Calculated properties

With HSE06, we obtain for Cs$_{2}$P$_{4}$S$_{11}$ (space group C2, No. 5) a calculated band gap of 3.4 eV.

Calculations on Li2ZnSiO4 (space group Pmn21) with an optimally tuned hybrid with spin-orbit coupling yield a calculated band gap of 7.6 eV.

With HSE06+D3, we obtain for BaPb2I3Cl3 (space group P-6) a calculated band gap of 4.0 eV.

Calculations on Tl$_{3}$NbS$_{4}$ (space group I$\bar{4}$3m, No. 217) with HSE06 yield a calculated band gap of 3.1 eV. As measured, it has an optical gap of 2.5 eV (optical transmittance edge).